compound, space group, method, G [GPa], Young's modulus E [GPa]
GeSiO4, Cmmm, r2SCAN, 183, 452
Ca3SbN, Pm-3m, r2SCAN, 54, 126
KTbSe4, P4/nbm, r2SCAN+rVV10, 26, 64
Zr4AsTe5, C2/m, r2SCAN, 19, 46
intermetallic HfMnIr2, P4/mmm, r2SCAN, 101, 263
As2Te2S, P2_1/c, r2SCAN+rVV10, 15, 36
barium indium oxide (Ba2InO4), I4/mmm, r2SCAN+rVV10, 46, 119
NaGe3P3, Pmc2_1, r2SCAN, 21, 51
Sr4As2O, I4/mmm, r2SCAN+rVV10, 37, 90
BiFe7(PO4)8, P1, r2SCAN+U, 13, 26
ordered In0.75Al0.25P, P-43m, r2SCAN+rVV10, 37, 96
Ca3TeO6, P21/c, r2SCAN+rVV10, 70, 179
intermetallic Ta4MoMn, P4/mmm, r2SCAN, 92, 243
intermetallic La3Pd3Al, Cmcm, r2SCAN, 13, 37
iron cobalt germanide (Fe2Co5Ge), Pbam, r2SCAN, 71, 188
calcium manganese aluminum oxide (Ca2MnAlO5), Ima2, r2SCAN, 68, 175
CuAlGeSe4, I-4, r2SCAN, 28, 70
thorium osmium germanide (Th2OsGe), P2_1/m, r2SCAN+rVV10, 34, 91
silver beryllium tin selenide (Ag2BeSnSe4), I-4, r2SCAN, 17, 48
paramelaconite (Cu4O3), -, PBEsol, 19, 54
barium gallium nitride (Ba2GaN), Pnma, r2SCAN, 19, 48
intermetallic UNiGa5, P4/mmm, r2SCAN, 66, 162
lead gold titanium oxide (Pb27AuTi2O33), P1, r2SCAN+rVV10, 19, 49
Ag2BeSiTe4, I-4, r2SCAN+rVV10, 20, 52